{"compound": "Rb2RuF6", "space_group": "#164", "method": "r²SCAN", "volume [Å³ per atom]": 16.2}